formula  case  theory  remark  transition-state energy, ETS, with the bare neutral site and HF in the gas phase as the energy zero [eV]  final-state energy relative to the isolated neutral site and gas-phase HF [eV]
regular Si-Ge bond near the interface of SiO2 on Ge(001)  0.2 Å into the amorphous SiO2 from interface 2, total charge 0, reaction: Si-Ge + HF → Si-F + H-Ge  RPBE  one path at one site in one model; an end point may not be fully relaxed; not checked against measurements  1.58  0.11